Relaxed structures from a DFT study of W on Si's site at the Si core of the basal 90° Shockley partial in SiC (P63mc)

They can include metastable forms and reference structures, such as a clean host or a free molecule. Learned potentials proposed many of the starting structures, and made any amorphous part.

The defect in the dipole's cell (C448Si447W, charge +1, net moment 1 μB), relaxed in r2SCAN:
896
Lattice="19.5304 -20.1947 -1.4829 17.7455 20.1947 1.5496 0 0 12.3107" pbc="T T T"
C 7.012 -2.981 -0.085
C 28.081 -2.62 -0.055
Si 5.336 -2.255 -0.105
C 19.108 -17.969 -0.037
Si 20.907 -17.345 -0.037
C 20.985 -15.451 -0.012
C 15.693 -15.42 -0.016
Si 17.467 -14.798 -0.01
Si 22.778 -14.828 -0.005
C 17.499 -12.907 0.012
C 22.814 -12.922 0.022
Si 15.736 -12.275 0.013
Si 21.04 -12.288 0.02
Si 26.387 -12.317 0.046
C 10.427 -10.417 0.023
C 15.734 -10.397 0.033
C 21.049 -10.393 0.04
Si 13.96 -9.779 0.033
Si 19.269 -9.761 0.041
Si 24.615 -9.752 0.05
C 8.646 -7.953 0.005
Si 10.418 -7.358 0.037
C 31.816 -5.317 0.026
Si 6.935 -4.854 -0.033
Si 28.158 -4.608 0.02
C 33.763 -2.813 -0.014
Si 32.016 -2.143 -0.045
C 26.396 -10.397 0.053
C 13.938 -7.902 0.051
C 19.245 -7.865 0.061
C 24.609 -7.834 0.066
C 29.971 -7.822 0.054
Si 15.692 -7.26 0.061
Si 21.015 -7.234 0.066
Si 26.39 -7.187 0.066
C 10.41 -5.509 0.062
C 15.639 -5.376 0.086
C 20.96 -5.342 0.088
C 26.368 -5.261 0.081
Si 12.136 -4.82 0.085
Si 17.385 -4.729 0.091
Si 22.725 -4.697 0.095
C 12.081 -2.935 0.133
C 17.271 -2.836 0.116
C 22.606 -2.802 0.125
Si 15.475 -2.22 0.126
Si 20.778 -2.188 0.12
Si 26.145 -2.068 0.122
C 20.569 -0.305 0.139
Si 18.761 0.322 0.129
Si 10.319 -2.409 0.157
C 15.251 -0.334 0.153
Si 13.423 0.278 0.199
Si 24.028 0.374 0.192
C 25.825 -0.217 0.292
C 9.896 -0.574 0.453
C 8.309 -0.559 1.1
C 29.669 -0.14 1.272
C 4.44 -2.877 1.447
Si 7.89 -2.393 1.441
Si 2.719 -2.214 1.449
C 2.935 -0.319 1.409
Si 4.763 0.292 1.363
Si 31.466 0.421 1.422
C 4.94 2.183 1.428
Si 6.78 2.767 1.437
Si 18.253 -17.33 1.505
C 23.658 -15.472 1.53
C 18.33 -15.44 1.526
Si 14.834 -14.775 1.527
Si 20.113 -14.812 1.531
C 14.855 -12.895 1.548
Si 13.09 -12.271 1.55
Si 7.766 -7.352 1.538
C 7.779 -5.496 1.521
C 31.108 -2.767 1.54
Si 34.69 -2.183 1.525
W 29.196 -2.068 1.518
C 34.889 -0.289 1.487
Si 36.695 0.335 1.498
C 31.598 2.289 1.495
Si 33.375 2.893 1.51
Si 28.163 3.022 1.522
C 6.82 4.676 1.494
C 28.178 4.866 1.539
Si 29.947 5.453 1.537
Si 10.428 10.435 1.545
C 15.8 12.309 1.53
C 21.099 12.282 1.533
Si 17.587 12.93 1.527
Si 22.871 12.886 1.534
Si 12.244 12.968 1.528
C 17.647 14.823 1.505
C 22.909 14.762 1.51
Si 14.111 15.483 1.502
Si 19.44 15.451 1.5
C 19.56 17.348 1.468
Si 17.821 17.996 1.468
C 20.15 -12.914 1.555
C 25.487 -12.946 1.577
Si 18.382 -12.283 1.555
Si 23.711 -12.298 1.567
C 13.086 -10.407 1.567
C 18.386 -10.395 1.575
C 23.722 -10.392 1.584
Si 11.311 -9.807 1.565
Si 16.61 -9.765 1.576
Si 21.938 -9.758 1.583
Si 27.289 -9.752 1.595
C 11.299 -7.947 1.577
C 16.584 -7.877 1.596
C 21.921 -7.854 1.602
C 27.292 -7.817 1.603
Si 13.05 -7.299 1.592
Si 18.346 -7.244 1.603
Si 23.697 -7.216 1.608
Si 29.077 -7.178 1.592
C 13.015 -5.426 1.62
C 18.288 -5.357 1.626
C 23.654 -5.315 1.629
C 29.087 -5.21 1.581
Si 9.541 -4.918 1.602
Si 14.747 -4.753 1.63
Si 20.044 -4.716 1.632
Si 25.428 -4.654 1.635
Si 30.943 -4.678 1.565
C 10.509 2.085 1.649
C 21.245 2.228 1.645
C 26.43 2.385 1.635
Si 12.302 2.768 1.648
Si 17.696 2.837 1.64
Si 22.98 2.878 1.644
C 12.235 4.672 1.605
C 17.612 4.725 1.611
C 22.918 4.76 1.609
Si 8.626 5.286 1.561
Si 14.019 5.33 1.604
Si 19.376 5.364 1.607
Si 24.66 5.431 1.594
C 8.635 7.219 1.556
C 13.99 7.24 1.579
C 19.337 7.257 1.583
C 24.641 7.299 1.576
C 29.952 7.319 1.558
Si 12.203 7.862 1.57
Si 17.557 7.878 1.578
Si 22.867 7.893 1.578
Si 28.178 7.922 1.561
C 12.205 9.779 1.551
C 17.549 9.77 1.557
C 22.855 9.764 1.562
Si 15.776 10.405 1.551
Si 21.088 10.395 1.556
Si 26.395 10.379 1.565
C 9.557 -3.088 1.667
C 14.647 -2.86 1.662
C 19.925 -2.823 1.656
C 25.327 -2.751 1.674
Si 12.864 -2.261 1.682
Si 18.116 -2.202 1.656
Si 23.46 -2.159 1.671
C 17.914 -0.317 1.67
C 23.212 -0.28 1.72
Si 16.1 0.308 1.683
Si 21.408 0.339 1.682
C 15.935 2.201 1.651
C 12.574 -0.378 1.765
Si 10.703 0.185 1.893
Si 26.618 0.541 1.866
Si 7.494 0.206 2.746
Si 28.842 0.547 2.808
C 5.622 -0.361 2.874
C 19.108 -17.969 3.042
Si 20.907 -17.345 3.041
Si 6.935 -4.854 3.045
C 7.012 -2.981 2.993
Si 5.336 -2.255 2.973
C 32.252 -0.256 2.979
Si 2.08 0.321 2.957
Si 34.056 0.356 3.023
C 7.686 2.105 2.967
C 2.244 2.213 2.98
C 34.212 2.243 3.047
C 29.008 2.393 3.039
Si 4.059 2.826 2.975
Si 30.77 2.948 3.045
Si 5.931 5.331 3.034
C 14.979 14.842 3.046
C 20.291 14.806 3.044
Si 22.072 15.421 3.04
Si 16.786 15.464 3.04
C 16.906 17.363 3.014
C 20.985 -15.452 3.066
C 15.689 -15.425 3.061
Si 17.464 -14.801 3.068
Si 22.778 -14.828 3.073
C 17.498 -12.909 3.09
C 22.814 -12.923 3.1
Si 15.735 -12.276 3.091
Si 21.04 -12.288 3.098
Si 26.387 -12.317 3.124
C 10.427 -10.417 3.101
C 15.733 -10.398 3.11
C 21.049 -10.393 3.118
C 26.396 -10.397 3.13
Si 13.96 -9.779 3.11
Si 19.268 -9.762 3.119
Si 24.613 -9.754 3.128
C 8.646 -7.953 3.083
C 13.938 -7.902 3.129
C 19.245 -7.865 3.139
C 24.607 -7.837 3.143
C 29.972 -7.823 3.131
Si 10.418 -7.358 3.115
Si 15.692 -7.26 3.138
Si 21.015 -7.234 3.145
Si 26.386 -7.192 3.148
C 10.41 -5.509 3.139
C 31.817 -5.316 3.108
Si 28.149 -4.616 3.146
C 33.767 -2.812 3.08
Si 32.021 -2.141 3.084
Si 9.544 2.691 3.139
C 9.527 4.626 3.119
C 14.933 4.71 3.149
C 25.544 4.829 3.133
C 30.811 4.816 3.07
Si 11.319 5.295 3.134
Si 16.707 5.352 3.145
Si 22.027 5.381 3.144
Si 27.298 5.467 3.089
C 11.309 7.22 3.111
C 16.669 7.251 3.121
C 21.994 7.266 3.121
C 27.293 7.325 3.098
Si 9.529 7.863 3.095
Si 14.883 7.871 3.115
Si 20.218 7.882 3.118
Si 25.517 7.912 3.111
C 9.535 9.789 3.084
C 14.881 9.772 3.094
C 20.206 9.766 3.098
C 25.509 9.771 3.105
Si 13.105 10.414 3.088
Si 18.438 10.402 3.092
Si 23.736 10.385 3.098
C 13.127 12.329 3.071
C 18.457 12.298 3.07
C 23.738 12.257 3.079
Si 14.923 12.942 3.066
Si 20.235 12.917 3.068
C 15.639 -5.376 3.164
C 20.959 -5.342 3.166
C 26.362 -5.273 3.163
Si 12.136 -4.82 3.163
Si 17.385 -4.729 3.169
Si 22.725 -4.697 3.175
C 12.081 -2.935 3.211
C 17.271 -2.836 3.194
C 22.606 -2.803 3.206
C 28.085 -2.664 3.158
Si 10.319 -2.409 3.234
Si 15.475 -2.22 3.203
Si 20.778 -2.189 3.199
Si 26.166 -2.08 3.234
C 15.251 -0.334 3.231
C 20.57 -0.305 3.217
Si 18.762 0.322 3.207
C 13.243 2.17 3.2
C 18.601 2.214 3.183
C 23.864 2.259 3.188
Si 15.016 2.817 3.184
Si 20.351 2.851 3.179
Si 25.566 2.97 3.173
C 20.273 4.736 3.15
Si 13.423 0.278 3.277
Si 24.039 0.372 3.27
C 25.847 -0.221 3.373
C 9.896 -0.574 3.531
C 8.309 -0.559 4.178
C 29.628 -0.203 4.372
Si 4.763 0.292 4.441
C 4.44 -2.877 4.524
Si 7.89 -2.393 4.519
Si 2.719 -2.214 4.527
C 2.935 -0.319 4.487
Si 31.421 0.392 4.505
C 4.94 2.183 4.506
Si 6.78 2.767 4.515
C 19.561 17.348 4.546
Si 17.821 17.996 4.548
C 18.013 19.892 4.52
Si 18.25 -17.332 4.582
C 23.658 -15.472 4.608
C 18.329 -15.442 4.603
Si 14.833 -14.776 4.604
Si 20.112 -14.812 4.608
C 14.855 -12.895 4.626
C 20.15 -12.914 4.632
Si 13.09 -12.271 4.627
Si 18.382 -12.283 4.633
Si 23.711 -12.298 4.645
C 13.086 -10.407 4.645
Si 11.311 -9.807 4.643
Si 7.766 -7.352 4.615
C 7.779 -5.496 4.598
Si 30.925 -4.667 4.645
C 31.003 -2.761 4.609
Si 34.691 -2.184 4.611
Si 29.213 -2.055 4.604
C 34.889 -0.29 4.567
Si 36.694 0.335 4.577
C 31.588 2.275 4.574
Si 33.365 2.885 4.588
Si 28.163 3.023 4.602
C 6.82 4.676 4.572
C 28.178 4.867 4.616
Si 8.626 5.286 4.639
Si 29.947 5.452 4.615
C 8.635 7.219 4.633
C 29.952 7.319 4.635
Si 12.203 7.862 4.648
Si 28.178 7.922 4.639
C 12.205 9.779 4.629
C 17.549 9.77 4.635
C 22.855 9.764 4.639
Si 10.428 10.434 4.622
Si 15.776 10.405 4.629
Si 21.088 10.395 4.633
Si 26.395 10.379 4.643
C 15.8 12.309 4.608
C 21.099 12.282 4.611
Si 17.586 12.93 4.605
Si 22.871 12.886 4.612
Si 12.244 12.968 4.608
C 17.647 14.824 4.583
C 22.909 14.762 4.588
Si 14.111 15.483 4.584
Si 19.44 15.451 4.578
C 25.487 -12.946 4.655
C 18.386 -10.395 4.653
C 23.722 -10.392 4.662
Si 16.61 -9.766 4.654
Si 21.938 -9.758 4.661
Si 27.288 -9.752 4.674
C 11.299 -7.947 4.654
C 16.584 -7.877 4.674
C 21.921 -7.854 4.68
C 27.292 -7.822 4.681
Si 13.05 -7.299 4.67
Si 18.346 -7.244 4.681
Si 23.698 -7.216 4.686
Si 29.077 -7.183 4.674
C 13.015 -5.426 4.697
C 18.288 -5.357 4.704
C 23.653 -5.315 4.708
C 29.091 -5.248 4.665
Si 9.541 -4.918 4.68
Si 14.747 -4.753 4.707
Si 20.044 -4.716 4.71
Si 25.427 -4.655 4.716
C 9.557 -3.088 4.744
C 14.647 -2.861 4.74
C 19.924 -2.823 4.734
Si 18.116 -2.203 4.734
C 17.914 -0.317 4.748
C 10.509 2.085 4.726
C 15.935 2.201 4.728
C 21.245 2.228 4.723
C 26.429 2.387 4.713
Si 12.302 2.768 4.726
Si 17.696 2.837 4.718
Si 22.982 2.877 4.722
C 12.235 4.672 4.682
C 17.612 4.725 4.689
C 22.919 4.759 4.687
Si 14.019 5.33 4.681
Si 19.376 5.364 4.684
Si 24.66 5.43 4.672
C 13.99 7.239 4.657
C 19.337 7.257 4.66
C 24.641 7.299 4.654
Si 17.557 7.878 4.656
Si 22.867 7.893 4.656
C 25.321 -2.753 4.761
Si 12.864 -2.261 4.76
Si 23.462 -2.159 4.753
C 12.574 -0.378 4.842
C 23.216 -0.28 4.796
Si 16.1 0.308 4.761
Si 21.41 0.339 4.759
Si 10.703 0.185 4.97
Si 26.621 0.545 4.96
Si 7.494 0.206 5.824
Si 28.832 0.55 5.877
C 5.622 -0.361 5.951
Si 2.08 0.321 6.035
C 7.686 2.104 6.045
C 19.106 -17.97 6.118
Si 20.906 -17.346 6.118
C 20.984 -15.452 6.143
C 15.689 -15.425 6.139
Si 17.464 -14.801 6.145
Si 6.935 -4.854 6.122
C 7.013 -2.981 6.071
C 33.742 -2.812 6.148
Si 5.336 -2.255 6.051
Si 31.977 -2.15 6.138
C 32.243 -0.264 6.053
Si 34.045 0.352 6.099
C 2.244 2.212 6.058
C 34.208 2.239 6.124
C 29.009 2.393 6.116
Si 4.059 2.825 6.053
Si 30.768 2.946 6.121
C 30.812 4.816 6.148
Si 5.931 5.331 6.112
C 13.126 12.329 6.149
C 18.458 12.298 6.148
Si 14.923 12.941 6.145
Si 20.235 12.917 6.146
C 14.979 14.839 6.125
C 20.291 14.806 6.122
Si 22.073 15.421 6.118
Si 16.786 15.464 6.12
C 16.908 17.362 6.095
Si 22.777 -14.828 6.151
C 17.498 -12.909 6.168
C 22.813 -12.923 6.178
Si 15.735 -12.276 6.168
Si 21.04 -12.288 6.176
Si 26.387 -12.317 6.202
C 10.427 -10.417 6.178
C 15.733 -10.398 6.188
C 21.049 -10.393 6.196
C 26.396 -10.398 6.208
Si 13.96 -9.779 6.188
Si 19.269 -9.762 6.196
Si 24.616 -9.751 6.205
C 8.646 -7.953 6.16
C 13.937 -7.902 6.207
C 19.245 -7.865 6.216
C 24.611 -7.833 6.221
C 29.973 -7.829 6.211
Si 10.418 -7.358 6.193
Si 15.691 -7.26 6.216
Si 21.015 -7.234 6.222
Si 26.393 -7.183 6.224
C 10.41 -5.509 6.217
C 15.639 -5.377 6.241
C 20.959 -5.342 6.245
C 26.377 -5.258 6.238
C 31.813 -5.318 6.184
Si 12.136 -4.82 6.24
Si 17.385 -4.729 6.247
Si 28.173 -4.585 6.198
C 28.166 -2.608 6.166
Si 9.544 2.691 6.217
C 9.527 4.626 6.196
C 14.933 4.71 6.227
C 20.273 4.736 6.228
C 25.544 4.83 6.211
Si 11.319 5.295 6.211
Si 16.707 5.352 6.222
Si 22.027 5.381 6.222
Si 27.298 5.467 6.166
C 11.309 7.22 6.189
C 16.669 7.251 6.198
C 21.994 7.266 6.198
C 27.293 7.325 6.176
Si 9.53 7.863 6.173
Si 14.883 7.871 6.193
Si 20.218 7.882 6.196
Si 25.517 7.912 6.189
C 9.535 9.789 6.162
C 14.881 9.772 6.171
C 20.206 9.766 6.176
C 25.509 9.771 6.183
Si 13.105 10.413 6.166
Si 18.438 10.402 6.17
Si 23.736 10.385 6.176
C 23.738 12.257 6.156
Si 22.725 -4.696 6.253
C 12.081 -2.935 6.288
C 17.27 -2.836 6.271
C 22.605 -2.802 6.285
Si 10.319 -2.409 6.312
Si 15.475 -2.22 6.281
Si 20.779 -2.189 6.277
Si 26.21 -2.077 6.292
C 15.25 -0.334 6.308
C 20.571 -0.305 6.293
Si 18.762 0.322 6.284
Si 24.04 0.37 6.349
C 13.243 2.17 6.277
C 18.601 2.214 6.261
C 23.864 2.258 6.266
Si 15.016 2.817 6.262
Si 20.352 2.851 6.257
Si 25.565 2.971 6.251
Si 13.423 0.278 6.354
C 25.838 -0.222 6.453
C 9.896 -0.574 6.608
C 8.309 -0.559 7.255
C 29.624 -0.196 7.449
Si 4.763 0.292 7.518
C 4.441 -2.877 7.602
Si 7.891 -2.393 7.597
Si 2.72 -2.215 7.605
C 2.935 -0.319 7.565
C 34.885 -0.292 7.642
Si 31.416 0.389 7.576
C 4.94 2.183 7.583
Si 6.78 2.767 7.593
C 6.82 4.676 7.649
C 19.561 17.348 7.625
Si 17.822 17.995 7.627
C 18.013 19.891 7.598
Si 18.25 -17.332 7.659
C 23.658 -15.472 7.686
C 18.329 -15.442 7.681
Si 14.834 -14.775 7.681
Si 20.112 -14.812 7.686
C 14.856 -12.895 7.704
C 20.15 -12.914 7.71
C 25.487 -12.946 7.733
Si 13.09 -12.271 7.705
Si 18.382 -12.283 7.71
Si 23.711 -12.297 7.723
C 13.086 -10.407 7.722
C 18.385 -10.395 7.73
C 23.722 -10.39 7.739
Si 11.311 -9.807 7.72
Si 16.61 -9.765 7.731
Si 21.938 -9.757 7.739
C 11.299 -7.947 7.732
Si 7.766 -7.352 7.693
Si 13.05 -7.299 7.748
Si 29.077 -7.177 7.747
C 7.779 -5.496 7.676
C 29.091 -5.238 7.735
Si 30.924 -4.663 7.72
C 31.001 -2.76 7.686
Si 34.679 -2.185 7.679
Si 29.213 -2.05 7.654
Si 36.691 0.334 7.653
C 31.588 2.274 7.65
Si 33.364 2.884 7.664
Si 28.163 3.023 7.676
C 28.177 4.868 7.693
Si 8.626 5.286 7.717
Si 24.66 5.431 7.749
Si 29.947 5.452 7.692
C 8.635 7.219 7.711
C 13.99 7.239 7.734
C 19.338 7.257 7.738
C 24.641 7.299 7.732
C 29.952 7.319 7.713
Si 12.203 7.862 7.726
Si 17.557 7.878 7.734
Si 22.867 7.893 7.733
Si 28.178 7.922 7.716
C 12.206 9.777 7.707
C 17.549 9.77 7.712
C 22.855 9.764 7.717
Si 10.429 10.433 7.701
Si 15.776 10.405 7.707
Si 21.088 10.395 7.711
Si 26.395 10.379 7.72
C 15.8 12.309 7.686
C 21.099 12.282 7.689
Si 17.586 12.929 7.683
Si 22.871 12.886 7.69
Si 12.242 12.97 7.686
C 17.647 14.823 7.661
C 22.909 14.762 7.666
Si 14.104 15.483 7.659
Si 19.44 15.45 7.656
Si 27.289 -9.751 7.751
C 16.584 -7.877 7.752
C 21.923 -7.852 7.758
C 27.293 -7.819 7.758
Si 18.346 -7.244 7.758
Si 23.7 -7.213 7.763
C 13.015 -5.426 7.775
C 18.288 -5.357 7.781
C 23.658 -5.312 7.784
Si 9.541 -4.918 7.757
Si 14.747 -4.753 7.785
Si 20.044 -4.716 7.787
Si 25.436 -4.649 7.788
C 9.557 -3.088 7.822
C 14.647 -2.861 7.818
C 19.922 -2.823 7.811
C 25.343 -2.748 7.825
Si 12.864 -2.261 7.837
Si 18.115 -2.202 7.811
Si 23.472 -2.158 7.824
C 17.914 -0.317 7.825
Si 16.1 0.308 7.838
Si 21.41 0.338 7.836
C 10.509 2.084 7.804
C 15.935 2.201 7.806
C 21.245 2.228 7.801
C 26.429 2.387 7.791
Si 12.302 2.768 7.803
Si 17.696 2.837 7.795
Si 22.981 2.877 7.799
C 12.235 4.672 7.76
C 17.612 4.725 7.766
C 22.919 4.759 7.764
Si 14.019 5.33 7.759
Si 19.376 5.364 7.762
C 12.574 -0.378 7.92
C 23.213 -0.281 7.874
Si 10.703 0.185 8.048
Si 26.616 0.544 8.034
Si 7.494 0.206 8.902
Si 28.828 0.554 8.944
C 5.622 -0.361 9.029
C 7.013 -2.981 9.149
Si 5.336 -2.255 9.129
C 32.243 -0.262 9.129
Si 2.08 0.321 9.112
C 7.686 2.104 9.123
C 2.244 2.212 9.135
Si 4.059 2.825 9.13
C 19.107 -17.969 9.195
Si 20.907 -17.345 9.196
C 20.985 -15.452 9.221
C 15.69 -15.424 9.217
Si 17.465 -14.8 9.223
Si 22.778 -14.828 9.228
C 17.498 -12.908 9.245
Si 15.736 -12.275 9.246
C 8.646 -7.953 9.238
Si 6.935 -4.854 9.2
C 33.742 -2.812 9.225
C 28.166 -2.604 9.231
Si 31.98 -2.148 9.203
Si 34.045 0.352 9.174
C 34.208 2.24 9.201
C 29.008 2.395 9.193
Si 30.768 2.947 9.195
C 30.812 4.816 9.225
Si 5.931 5.331 9.189
Si 27.297 5.468 9.243
C 9.535 9.787 9.24
C 14.881 9.772 9.249
Si 13.105 10.414 9.243
Si 18.438 10.402 9.247
C 13.126 12.328 9.226
C 18.458 12.298 9.225
C 23.738 12.257 9.234
Si 14.922 12.942 9.222
Si 20.235 12.916 9.223
C 14.977 14.84 9.201
C 20.291 14.805 9.199
Si 22.073 15.421 9.196
Si 16.783 15.464 9.196
C 16.901 17.362 9.169
C 22.814 -12.922 9.255
Si 21.04 -12.288 9.253
Si 26.387 -12.317 9.279
C 10.427 -10.417 9.256
C 15.733 -10.397 9.265
C 21.049 -10.392 9.273
C 26.397 -10.397 9.286
Si 13.96 -9.779 9.266
Si 19.269 -9.761 9.273
Si 24.616 -9.751 9.283
C 13.937 -7.902 9.284
C 19.245 -7.865 9.293
C 24.611 -7.832 9.299
C 29.972 -7.826 9.286
Si 10.418 -7.358 9.27
Si 15.692 -7.26 9.293
Si 21.015 -7.233 9.299
Si 26.393 -7.182 9.3
C 10.41 -5.509 9.295
C 15.639 -5.376 9.319
C 20.96 -5.341 9.321
C 26.378 -5.256 9.316
C 31.813 -5.317 9.262
Si 12.136 -4.82 9.318
Si 17.385 -4.729 9.324
Si 22.725 -4.696 9.328
Si 28.173 -4.582 9.268
C 17.27 -2.836 9.349
C 18.601 2.214 9.338
C 23.863 2.259 9.344
Si 9.544 2.691 9.295
Si 15.016 2.817 9.339
Si 20.351 2.851 9.334
Si 25.565 2.97 9.327
C 9.527 4.626 9.274
C 14.933 4.71 9.304
C 20.273 4.736 9.305
C 25.544 4.829 9.289
Si 11.319 5.295 9.289
Si 16.707 5.352 9.3
Si 22.027 5.381 9.299
C 11.309 7.22 9.266
C 16.67 7.251 9.276
C 21.994 7.266 9.276
C 27.293 7.325 9.253
Si 9.529 7.863 9.251
Si 14.883 7.871 9.27
Si 20.218 7.882 9.273
Si 25.517 7.912 9.266
C 20.206 9.766 9.253
C 25.509 9.771 9.26
Si 23.736 10.385 9.253
C 12.081 -2.935 9.366
C 22.604 -2.802 9.355
Si 10.319 -2.409 9.39
Si 15.475 -2.22 9.359
Si 20.778 -2.188 9.351
Si 26.208 -2.075 9.365
C 15.251 -0.334 9.386
C 20.568 -0.305 9.37
Si 13.423 0.278 9.432
Si 18.761 0.322 9.362
Si 24.036 0.37 9.426
C 13.243 2.17 9.355
C 25.834 -0.222 9.529
C 9.896 -0.574 9.686
C 8.309 -0.559 10.333
C 29.626 -0.191 10.519
C 2.935 -0.319 10.642
Si 4.763 0.292 10.596
Si 31.422 0.394 10.65
Si 18.253 -17.33 10.737
C 4.44 -2.877 10.679
Si 7.891 -2.393 10.674
Si 2.719 -2.214 10.682
Si 29.229 -2.04 10.697
C 34.888 -0.291 10.717
Si 36.694 0.335 10.73
C 4.94 2.183 10.661
C 31.589 2.276 10.728
Si 6.78 2.767 10.67
Si 33.366 2.885 10.741
Si 28.162 3.027 10.75
C 6.82 4.676 10.727
C 17.647 14.823 10.738
C 22.909 14.762 10.744
Si 14.104 15.483 10.736
Si 19.439 15.45 10.733
C 19.56 17.348 10.7
Si 17.821 17.995 10.7
C 18.012 19.891 10.674
C 23.658 -15.472 10.763
C 18.33 -15.441 10.758
Si 14.835 -14.773 10.759
Si 20.113 -14.812 10.763
C 14.856 -12.894 10.781
C 20.15 -12.914 10.787
C 25.487 -12.946 10.81
Si 13.09 -12.271 10.783
Si 18.382 -12.283 10.788
Si 23.711 -12.297 10.8
C 13.086 -10.407 10.8
C 18.386 -10.395 10.808
C 23.722 -10.391 10.817
Si 11.311 -9.807 10.798
Si 16.61 -9.765 10.809
Si 21.938 -9.757 10.816
Si 27.288 -9.751 10.828
C 11.299 -7.947 10.81
C 16.584 -7.876 10.829
C 21.922 -7.853 10.835
C 27.293 -7.819 10.836
Si 7.766 -7.352 10.771
Si 13.05 -7.299 10.825
Si 18.346 -7.244 10.836
Si 23.698 -7.214 10.84
Si 29.077 -7.18 10.822
C 7.779 -5.496 10.754
C 29.091 -5.238 10.808
Si 9.541 -4.918 10.835
Si 30.926 -4.665 10.796
C 31.005 -2.758 10.766
Si 34.689 -2.184 10.75
C 12.235 4.672 10.838
C 17.612 4.725 10.844
C 22.918 4.76 10.842
C 28.177 4.87 10.771
Si 8.626 5.286 10.794
Si 14.019 5.33 10.837
Si 19.376 5.364 10.84
Si 24.66 5.431 10.827
Si 29.948 5.454 10.769
C 8.635 7.219 10.789
C 13.99 7.239 10.812
C 19.338 7.257 10.816
C 24.641 7.299 10.809
C 29.953 7.32 10.791
Si 12.203 7.862 10.803
Si 17.557 7.878 10.811
Si 22.867 7.893 10.811
Si 28.178 7.922 10.794
C 12.205 9.778 10.784
C 17.549 9.77 10.79
C 22.855 9.764 10.795
Si 10.429 10.434 10.777
Si 15.776 10.405 10.784
Si 21.088 10.395 10.789
Si 26.395 10.379 10.798
C 15.8 12.309 10.763
C 21.099 12.282 10.767
Si 17.586 12.929 10.76
Si 22.871 12.886 10.768
Si 12.242 12.971 10.762
C 13.015 -5.426 10.853
C 18.288 -5.357 10.859
C 23.654 -5.314 10.861
Si 14.747 -4.753 10.863
Si 20.044 -4.716 10.865
Si 25.428 -4.651 10.86
C 9.557 -3.088 10.9
C 14.647 -2.86 10.895
C 19.925 -2.823 10.888
C 25.317 -2.751 10.89
Si 12.864 -2.261 10.915
Si 18.116 -2.202 10.889
Si 23.458 -2.158 10.896
C 17.914 -0.317 10.903
Si 16.1 0.308 10.916
Si 21.406 0.339 10.913
C 10.509 2.084 10.882
C 15.935 2.201 10.883
C 21.244 2.229 10.878
C 26.429 2.386 10.868
Si 12.302 2.768 10.881
Si 17.696 2.837 10.873
Si 22.98 2.878 10.876
C 12.574 -0.378 10.998
C 23.208 -0.28 10.95
Si 10.703 0.185 11.126
Si 26.609 0.542 11.106
Si 7.494 0.206 11.979
Si 28.834 0.575 11.997
C 5.622 -0.361 12.107
C 32.251 -0.26 12.204
Si 2.08 0.321 12.19
C 7.686 2.104 12.2
C 2.244 2.213 12.213
Si 4.059 2.826 12.208
C 16.907 17.362 12.244
Si 34.056 0.355 12.252
C 34.211 2.242 12.278
C 29.011 2.403 12.269
Si 30.773 2.952 12.272
C 30.813 4.819 12.303
Si 5.931 5.331 12.267
Si 27.298 5.467 12.322
C 11.309 7.22 12.344
C 27.293 7.325 12.332
Si 9.529 7.863 12.328
Si 14.883 7.871 12.348
Si 25.517 7.912 12.344
C 9.535 9.789 12.317
C 14.881 9.772 12.327
C 20.206 9.766 12.331
C 25.509 9.771 12.338
Si 13.105 10.414 12.32
Si 18.438 10.402 12.325
Si 23.736 10.385 12.331
C 13.127 12.329 12.303
C 18.458 12.298 12.303
C 23.738 12.257 12.312
Si 14.923 12.941 12.298
Si 20.235 12.917 12.301
C 14.979 14.84 12.277
C 20.291 14.806 12.277
Si 22.072 15.421 12.273
Si 16.785 15.463 12.272
C 13.243 2.17 12.433
C 18.601 2.214 12.416
C 23.861 2.26 12.421
Si 9.544 2.691 12.372
Si 15.016 2.817 12.417
Si 20.351 2.851 12.412
Si 25.565 2.97 12.405
C 9.527 4.626 12.352
C 14.933 4.71 12.382
C 20.273 4.736 12.383
C 25.544 4.829 12.367
Si 11.319 5.295 12.367
Si 16.707 5.352 12.378
Si 22.027 5.381 12.377
C 16.67 7.251 12.354
C 21.994 7.266 12.354
Si 20.218 7.882 12.351
C 18.012 19.892 13.752
